First-principles data

With LAK, we obtain for Zn2PtHf (No. 225) a ΔE_f of -0.47 eV/atom.

With TM, we obtain for InTiY2N (No. 123) a ΔE_f of -1.00 eV/atom.

With DFT-HSE06, we obtain for Na2POF5 (Imm2) a ΔE_f of -2.66 eV/atom.

Calculations on ScLaAsTe (No. 160) with OFR2 yield a ΔE_f of -1.57 eV/atom.

Calculations on Zn2AuHf (No. 216) with vdW-DF3-opt2 yield a ΔE_f of -0.30 eV/atom.

With DFT-HSE06, we obtain for MoHf3CN3 (No. 38) a ΔE_f of -1.27 eV/atom.

Calculations on Zn2In (No. 139) with r2SCAN+SOC yield a ΔE_f of 0.12 eV/atom.

With DFT (LDA), we obtain for Ga3V2Ti (No. 65) a ΔE_f of -0.34 eV/atom.

Calculations on Ni3Co (No. 166) with r2SCAN+rVV10 yield a ΔE_f of 0.00 eV/atom.

Calculations on ZrHf2Mg (No. 99) with WC yield a ΔE_f of 0.02 eV/atom.

With DFT-HSE06, we obtain for ordered GeS0.25Se0.75 (No. 166) a ΔE_f of -0.14 eV/atom.

With DFT-HSE06, we obtain for Ba2NiHg (R3m) a ΔE_f of -0.20 eV/atom.